Simulation summary

At the r²SCAN level, La1 Rh1 Sn1 (C2/m) shows an average interband dielectric loss factor ε″ over the 800–2500 nm band of 28.